DFT results

[r²SCAN+U with the gap of HSE06, with independent particles] Nd2WO6 (neodymium oxytungstate) (P2_12_12_1), gap: HSE06: thickness giving an optical density (OD) of 3 at a wavelength of 193 nm = 86 nm, optical constant n of the film at a wavelength of 193 nm = 2.18, film extinction coefficient at 193 nm = 1.22
[HSE06] LiGaGe2Si5As2 (P3m1): calculated smallest direct band-gap energy E_g,dir = 0.11 eV
[r2SCAN] Be2NiO3 (Cmc2_1): maximum local magnetic moment = 1.59 μB, magnetization = 0.00 T, energy advantage of parallel spin alignment over the best alternative arrangement = -50 meV per magnetic atom
[AMSET without the carriers' screening of phonons (r²SCAN's bands fitted to HSE06's, with spin-orbit coupling)] YSc2Au3Sb4 (I-42d), temperature: 600, bands: hse06, carriers: holes, doping: 19: hole mobility at 600 K (AMSET) = 18 cm²/Vs, hole drift mobility along the second-best axis at T = 600 K from AMSET = 18 cm²/Vs, polar optical phonon (POP) fraction of intrinsic hole scattering at 600 K = 85 %, inverse hole lifetime due to polar phonons in the impurity-free crystal at 600 K = 50.8 per ps, μ_h (p = 10¹⁹ cm⁻³, 600 K, AMSET) = 16 cm²/Vs, hole conductivity σ_p from AMSET (10¹⁹ holes/cm³, 600 K) = 26 S/cm